Formula	System	Functional	Remark	Result
monoclinic HfO₂ (1̄11) surface after fluorination (18.3 × 10¹⁴ F atoms/cm²)	surface Hf atom (bonded to 5 F and 3 O, and to N of the adsorbate; 1.6 Å below the adsorbate-free surface's top heavy atom) beside intact adsorbed N2H4, surface concentration Γ = 0.76 nm⁻²	HSE06 ΔSCF on r2SCAN+rVV10 geometries	its lab check passed, but had no case like this; the surface is metastable, as it has a lower form; a bond of the surface opens; less sure for a transition metal in a compound	core-level Hf 4f7/2 binding-energy shift (relative to the substrate's own line) 1.05 eV
N diffusion along the coincidence interface of Mo(110) with N-terminated TiN(111)	coincidence-site match of 14:13 surface cells, θ = 0.8°, TiN strain 0.2%, -2.7%	PBEsol	the same calculation in r2SCAN missed its lab check; an idealized interface	segregation energy from its most stable site in bulk Mo (negative if bound) -1.69 eV
the gas-phase protolysis Co(EtCp)2 + HI → Co(EtCp)I + EtCpH	EtCpH: 1-ethylcyclopentadiene	transition-state theory with Eckart tunneling on ωB97M-V//ωB97X-D3(BJ)	this method missed its lab check on rates; needs a change of spin, so may be far slower	log10 of the rate constant in cm³ molecule⁻¹ s⁻¹ (100 °C, quartet path, high-pressure limit) -22.2; log10 of the rate constant in cm³ molecule⁻¹ s⁻¹ (200 °C, quartet path, high-pressure limit) -20.3; log10 of the rate constant in cm³ molecule⁻¹ s⁻¹ (300 °C, quartet path, high-pressure limit) -19.1; log10 of the rate constant in cm³ molecule⁻¹ s⁻¹ (400 °C, quartet path, high-pressure limit) -18.2
HfF₄(100) with one added HfF₄ unit	reaction HfH3* + F* → HfH3F(g) at the added Hf atom (originally bonded to 6 F), 1.52 nm² supercell	ωB97M-V//r2SCAN+rVV10	not checked against measurements	desorption energy of the etch product 2.69 eV
Au on Si's site with added H near the interface of SiO2 on Si0.75Ge0.25(001) strained to Si	3.6 Å into the Si0.75Ge0.25 from interface 1	HSE06	one site in one model; not checked against measurements	transition level above valence band of Si0.75Ge0.25 (0/-1) 0.35 eV; transition level above valence band of Si0.75Ge0.25 (-1/-2) 0.87 eV
shorted capacitor of polar (Pca21) Hf0.5Zr0.5O2 (001) on Ti-ended TiN(111) and under Mo(110)	8 cation planes thick, ordered alloy, rock-salt TiN and bcc Mo strained to fit the film, abrupt single-domain model, polarization counted from cubic fluorite, polarized away from the top interface, planes counted from the interface that the polarization points away from	r2SCAN+rVV10	not checked against measurements; the film became distorted at an interface	mean cation Bader charge in cation plane 1 2.42 e; mean cation Bader charge in cation plane 2 2.67 e; mean cation Bader charge in cation plane 3 2.67 e; mean cation Bader charge in cation plane 4 2.67 e; mean cation Bader charge in cation plane 5 2.67 e; mean cation Bader charge in cation plane 6 2.64 e
amorphous InGaZnO₄ (quenching rate = 3 K/ps) with one O atom replaced by F	at an O site with original bond lengths of 1.84 and 1.86 Å (Ga–O) and 2.20 Å (In–O)	r2SCAN	a learned potential made the glass; not checked against measurements; one site in one model	Fermi level, counted upwards from the conduction band minimum, at which the ion takes two electrons and parts into a neutral O vacancy and a distant ion (charge +1) 0.64 eV
SiO2 on the polar faces of 4H-SiC (model 3)	C atom (bonded to 3 Si at 1.87 to 2.00 Å and 1 P at 1.90 Å; bonded to the added P; 1.3 Å into the 4H-SiC from the interface at the Si face (0001) of 4H-SiC) at a Si dangling bond (backed by three C) with P in place of the Si (charge 0; 0.5 Å into the 4H-SiC from the interface at the Si face (0001) of 4H-SiC) in a stack	HSE06 ΔSCF	atoms' shifts narrowly missed their lab check; one small model of the interface	core-level C 1s binding-energy shift (relative to the same atom without the defect) 0.33 eV